Calculated properties

fergusonite LuNbO4 (C2/c) / PBEsol (remark: doubtful) / average electron effective mass: 1.54 m_0